Computed values

compound, symmetry, method, quadrupole coupling size (Pd) [MHz], highest NQR line (Pd) [MHz]
HfPdPt, "I4mm, tetragonal", r²SCAN, 147, 44.2